| Formula | Symmetry | System | Functional | Remark | Result |
|---|---|---|---|---|---|
| adsorbed Al(acac)(CH3)2 on ruthenium (10-11) | - | acac: acetylacetonate | detailed balance with unit sticking on optB88-vdW//rev-vdW-DF2 | the same calculation in rev-vdW-DF2 missed its lab check on binding energies | log10 of the rate constant for desorption in s⁻¹ at 200 °C -10.0; log10 of the rate constant for desorption in s⁻¹ at 300 °C -4.5; log10 of the rate constant for desorption in s⁻¹ at 400 °C -0.8 |
| a free-standing (100) film of 8 cation layers cut from monoclinic (P21/c) ZrO2 | - | bare | HSE06 on r2SCAN+rVV10 geometries | not checked against measurements | surface energy γ (mean of both faces) 1.62 J/m2; energy with respect to the bulk monoclinic (P21/c) phase 351.1 meV per cation; vacuum-level difference ΔE_vac between the two sides (absolute value) 0.00 eV |
| amorphous SiO2 with 4.1×10¹⁴ OH/cm² | - | reaction O-H* + acetone → O-(acetone·H)*, 1.45 nm² supercell | r2SCAN+rVV10 | this method missed its lab check on barriers; one patch of a glass that a learned potential made; the slab has a lower form | activation barrier from the adsorbed state 1.37 eV; TS energy relative to separated reactants 0.20 eV |
| H2* + Cl* → HCl* + H* on the Si-terminated IrSi(011) surface (b < a < c) | - | - | r2SCAN+rVV10//rev-vdW-DF2 | not checked against measurements | reaction energy at infinite separation of the adsorbed species 0.68 eV |
| Cu(111) with adsorbed Ni(PF3)4 and no other surface species or termination layer | - | 1.14 intact molecules per nm² | r2SCAN+rVV10 | this method missed its lab check; at best metastable, as a reacted form is lower in r2SCAN+rVV10 | adsorption energy (negative if bound) -0.70 eV |
| wurtzite-phase GaN | - | -3% biaxially strained (0001) film, concerted polarization flip through the flat-layered hexagonal structure | HSE06 on r2SCAN+rVV10 geometries | - | calculated bandgap energy (at the transition state) 2.85 eV |
| amorphous In-Zn oxide (In:Zn = 2:1) | - | O atom (bonded to 2 In and 2 Zn; 3.41 Å from the defect) at an O vacancy (charge +2; the missing O was bonded to 1 In and 3 Zn; nearest metals Zn at 2.0 Å, Zn at 2.0 Å, Zn at 2.3 Å, In at 2.7 Å and In at 3.3 Å) | LAK on r2SCAN geometries | such values missed their lab check; a learned potential made the glass | ¹⁷O C_Q -0.76 MHz |
| transfer of the cyclic ligand from Mo(cyclo[CCHCHCHCH])* to the Si-terminated Mo3Si(110) surface, leaving a bare Mo adatom | - | - | RPBE//rev-vdW-DF2 | a much lower path may exist | activation energy from the adsorbed reactant 2.42 eV |
| P21/c HfO2 with 9.38% of the cations replaced by Sr, charge-balanced by O vacancies at 4.69% site concentration | - | relaxed lattice parameters and positions (zero stress), one Hf29Sr3O61 SQS, no configurational averaging | DFT (LDA) | not checked against measurements | shortest axis of the pseudocubic unit cell 5.111 Å; middle pseudocubic lattice parameter 5.146 Å; length of the longest pseudocubic cell edge 5.270 Å |
| hydroxylated α-Al2O3(0001), with 15.3 bridging OH per nm² | - | band of the O-H stretch of hydrogen-bonded OH bonded to two Al (2 modes per cell) at the reacting site before the step O-H* + MoCl5 → O-MoCl4* + HCl, 1.4 nm² cell | r2SCAN+rVV10 | not checked against measurements | per-cell infrared absorption intensity for light polarized normal to the surface 0.5 km/mol |
| amorphous In-Ga-Zn oxide (In:Ga:Zn = 1:1:2) | - | Zn atom (bonded to 4 O; to 5 O without the defect; 1.60 Å from the defect) at an O vacancy (charge 0; the missing O was bonded to 1 Ga and 2 Zn; nearest metals Ga at 1.5 Å, Zn at 1.6 Å, Zn at 1.7 Å, Zn at 3.2 Å and Ga at 3.3 Å) | LAK on r2SCAN geometries | such values missed their lab check; a learned potential made the glass | zinc-67 quadrupolar coupling C_Q 21.9 MHz |
| Zr | P63/mmc | Pd substituting for Zr at the I2 intrinsic stacking fault on (0001) | DFT (r2SCAN) | not checked against measurements | ΔE_seg (site adjacent to the fault plane, nearest position, negative = segregation favored) -0.005 eV; segregation energy at the lowest-energy site near the fault (negative = bound) -0.216 eV |
| monoclinic P21/c phase of ZrO2 with 12.5% of its cations replaced by cerium atoms grouped on neighbouring sites | - | variable-cell relaxation to zero stress, Zr28Ce4O64 supercell | DFT (r2SCAN) | - | shortest axis of the pseudocubic unit cell 5.218 Å; middle pseudocubic lattice parameter 5.245 Å; length of the longest pseudocubic cell edge 5.401 Å |
| Li2AgAl | F-43m | r2SCAN structure | PBEsol + Boltzmann transport with a constant mean free path | the same calculation in r2SCAN missed its lab check | weak-field ordinary Hall coefficient at 295 K 0.611 ×10⁻¹⁰ m³/C |
| Mo (bcc) sigma-5 (210)[001] symmetric tilt boundary containing Pd | - | area per solute atom of 0.89 nm² | RPBE | the same calculation in r2SCAN missed its lab check | minimum segregation energy over all sites, relative to a substitutional site in bulk Mo (negative if bound) -1.03 eV |
| gaseous WF3(NH2)⁻ | - | doublet, anion of: amidotrifluorotungsten | ωB97X-D3(BJ) | - | minimum W–F distance between central atom and ligand 1.926 Å; longest W(center)–F(ligand) distance 1.941 Å; W-N internuclear distance 1.963 Å; smallest F–W–F bond angle 93 °; largest fluorine–tungsten–fluorine bond angle 173 °; smallest ∠(F–W–N) 88 ° |